Computed values

| formula | symmetry | case | theory | calculated band gap [eV] |
|---|---|---|---|---|
| Co3Fe4 | No. 166 | - | PBEsol+DMFT | 0.0 |
| (010)-oriented ferrous pyrophosphate surface | No. 14 | slab thickness = 9.8 Å | HSE06 | 3.7 |
| (101)-oriented Si3VW4 surface | No. 140 | slab thickness = 8.6 Å | HISS | 0.0 |
| Al4InPSb4 | No. 82 | - | HSE06 | 1.8 |